Computed values

At the GGA-PBEsol level, rock-salt InN(001) [Fm-3m, cubic] (9.3 Å slab) shows a DOS near EF (about ±0.2 eV) of 0.067 states/eV per atom. According to GGA-PBEsol, C substituting for P (site 1 of 2) in a sheet of Ge4P2BrCl (25% C) has a thickness between the outermost atoms of 8.203 angstrom, a mean dopant–neighbour distance over the 4 closest atoms of 2.036 angstrom and a ΔA_atom/A_atom of -2.615 %. At the HSE level, Al2PAs(11-20) [R3m, rhombohedral] (9.9 Å slab) shows an E_vac − E_CBM of 4.5 eV. At the GGA-PBEsol level, an atomically thin sheet of MoW3S4Te4 (remark: doubtful: it includes the strain energy of another functional's geometry) shows a formation enthalpy of -0.4 eV atom⁻¹. At the HSE level, Bi incorporated on the W sublattice (BiW) (next to 4 S and 2 Se) in W2S3Se [C2/m, monoclinic] (sublattice concentration 1/8) shows a net spin magnetization integrated over the cell of 1 Bohr magnetons and a largest on-site spin moment of 0.121 Bohr magnetons. In the lab, bulk Cu2O (Pn-3m) shows a band gap of 2.0 eV (bulk). At the HSEsol level, cuprite Cu2O(111) (4.9 Å slab) shows a calculated band gap Eg of 2.0 eV. According to PBE+D3(BJ), an atomically thin sheet of Hf3S4Se2 [C2/m, monoclinic] (2-layer) (remark: doubtful) has an electron band mass of 0.40 m0. According to LDA, SrPtAs(11-20) [P63/mmc, hexagonal] (4.3 Å slab) (remark: doubtful: it includes the strain energy of another functional's geometry) has a specific surface energy of 0.9 J/m2. At the EAM (force field) level, A15 Mo3Al [Pm-3n, cubic] shows an atomic volume of 16 Å³ per atom. According to r²SCAN, Mo incorporated on the Ti sublattice (MoTi) in G-phase Ti6Ni16Ge7 (sublattice concentration 1/6) has a DOS near EF (about ±0.4 eV) of 0.686 states/eV per atom. At the GGA-PBE level, SnGeSeTe [Pm] (remark: doubtful: it includes the strain energy of another functional's geometry) shows a formation enthalpy of -0.2 eV atom⁻¹. According to revTPSS, HfZr2TiNbN5 [Imm2, orthorhombic] has a DOS near EF (about ±0.4 eV) of 0.385 states/eV per atom. According to GGA-PBEsol, Au6CdZrSeS5 [P1, triclinic] has an electron band mass of 0.31 m0. According to GGA-PBEsol, the (110) surface of Sc3InAlN5 [I4mm] (6.7 Å film) has a specific surface energy of 1.1 J/m2. According to GGA-PBE, the (101) surface of MgZnO2 [I41/amd] (7.7 Å film) has an E_vac − E_VBM of 5.4 eV. At the PET-OMat-S (machine-learned potential) level, RbKLa2Te4 [C2/m, monoclinic] shows a K0 of 24 GPa. According to RPBE, TaW [Cmmm, orthorhombic] (remark: doubtful: it includes the strain energy of another functional's geometry) has a formation enthalpy of 0.0 eV atom⁻¹. According to GGA-PBE, RuCo4Si10 [C2/m, monoclinic] has a cell parameter a of 6.694 angstrom, a unit-cell parameter b of 19.05 angstrom and a c-axis lattice parameter of 3.799 angstrom. At the GGA-PBE level, HfTi3(110) [P4/mmm, tetragonal] (4.2 Å slab) shows a DOS near EF (about ±0.2 eV) of 1.432 states/eV per atom. At the rev-vdW-DF2 level, C incorporated on the N sublattice (CN) (next to 3 Sb) in SbBN2 [P-3m1, trigonal] (sublattice concentration 1/16) shows a cell parameter a of 2.859 angstrom, a c-axis lattice parameter of 15.80 angstrom, a mean dopant–neighbour distance over the 3 closest atoms of 2.116 angstrom and a per-atom volume change ΔV/V0 of -0.407 %. At the r²SCAN level, In2Al8P5Sb2As3 [Cm, monoclinic] shows an electron band mass of 0.34 m0. At the GGA-PBEsol level, GeSiO4(100) [P-421m, tetragonal] (8.6 Å slab) shows an E_vac − E_VBM of 8.4 eV. According to PBE+D3(BJ), a sheet of WMoS2Te2 [Pm] (2 layers) has a work function of 4.8 eV. At the GGA-PBEsol level, HfW2CrN2(110) [P4mm, tetragonal] (6.4 Å slab) (remark: doubtful) shows a DOS near EF (about ±0.2 eV) of 0.577 states/eV per atom. According to GGA-PBEsol, Li incorporated on the Ni sublattice (LiNi) (site 2 of 5) in IrPd2Ni5Si8 [Pm, monoclinic] (20% Li substitution) has a DOS near EF (about ±0.4 eV) of 0.320 states/eV per atom. According to PET-MAD-S 1.6 (machine-learned potential), In2H2Cl3F [Fmmm] has a Hill shear modulus of 22.84 GPa, a Hill-averaged Young's modulus of 59.93 GPa and a maximum phonon frequency at Γ (simulation cell) of 1655 cm⁻¹. According to PET-OMat-S (machine-learned potential), Ge2BiSbS5 [Cm, monoclinic] (remark: doubtful: the cell and its end members may not have kept one structure) has an excess enthalpy over a mechanical mixture of Cm Ge2Sb2S5 and Cm Ge2Bi2S5 of 1.651 meV/atom. According to PW91, Mg4SnSiO8 [F-43m, cubic] (remark: doubtful: it includes the strain energy of another functional's geometry) has a formation enthalpy of -2.5 eV atom⁻¹. At the r²SCAN level, HfTiN2(10-10) [P-3m1, trigonal] (10.5 Å slab) shows a DOS near EF (about ±0.2 eV) of 0.396 states/eV per atom. At the GGA-PBEsol level, the (110) surface of MnFe2Co [P4mm] (3.9 Å film) shows a specific surface energy of 2.9 J/m2. At the rVV10 level, V substituting for Zr in ZrS3 [P21/m] (under +2% of biaxial strain in the (001) plane, 12.5% V) shows a net spin magnetization integrated over the cell of 1 Bohr magnetons and a largest on-site spin moment of 1.031 Bohr magnetons. At the GGA-PBE level, O substituting for N (next to 2 B) in a sheet of AlBN2 (1 in 16) (remark: doubtful) shows a net spin magnetization integrated over the cell of 0.500 Bohr magnetons and a largest on-site spin moment of 0.014 Bohr magnetons.